According to PBEsol, a neutral indium-on-aluminum antisite in AlAs6Ga3In2 (Pmm2) (48-atom supercell, referenced to the pure elements) has an energy of formation of 0.55 eV. According to r2SCAN, a magnesium-on-yttrium substitution in rocksalt NY (Fm-3m) (1 out of 16) has a substitution energy E_sub of 3.80 eV. According to r2SCAN, CdLiRbS2 (C2/m) has a CBM effective mass of 0.29 m0. At the AM05 level, a (100)-oriented Fe2LaNP surface (Cmcm) (thickness t = 3.7 Å) shows a N(E) within ~0.2 eV of E_F of 0.847 states/eV per atom. At the PBEsol level, the (10-10) surface of Mg3Pt2PdGa3 (P-62m) (12.0 Å film) (remark: doubtful) shows a N(E) within ~0.2 eV of E_F of 0.391 states/eV per atom. At the HSE06+D3(BJ) level, an antimony-on-arsenic substitution (site 1 of 4) in anorpiment (As2S3) (P-1) (1 out of 16) shows a calculated largest energy gap near the Fermi level of 2.661 eV and a calculated highest occupied to lowest unoccupied eigenvalue gap of 2.661 eV. When undoped As2S3 (amorphous) is measured, the optical gap is 2.4 eV (Tauc gap, bulk glass, approximate). At the r²SCAN+D3(BJ)-ATM level, Cu substituting for Zn in Pd3ZnO6 (Cmmm) (1 in 4) shows a total spin magnetic moment of the cell of 1 Bohr magnetons and a maximum local spin moment of 0.631 Bohr magnetons. At the LDA level, the (010) surface of Sc3As2 (Pnma) (7.7 Å film) (remark: doubtful: it includes the strain energy of another functional's geometry) shows a surface energy of 1.68 J m⁻². According to AM05, a neutral missing phosphorus atom (site 2 of 3) in Al5GaP6 (P-4m2) (48-site supercell) (remark: doubtful) has a total spin magnetic moment of the cell of 1 Bohr magnetons. At the r²SCAN+D3(BJ) level, the (10-11) surface of Y4SeS2 (R-3m) (13.3 Å film) shows a N(E) within ~0.2 eV of E_F of 0.627 states/eV per atom. At the r²SCAN+D3(BJ) level, Bi substituting for Sn (site 1 of 2) in YRu4Sn6 (I-42m) (1 in 18) shows a substitution energy E_sub of 0.32 eV. At the MACE-MPA-0 (machine-learned potential) level, TaNi4P2 (P42/mnm) shows a lowest Γ-point phonon frequency excluding acoustic modes (imaginary reported as negative) of 39.59 cm⁻¹.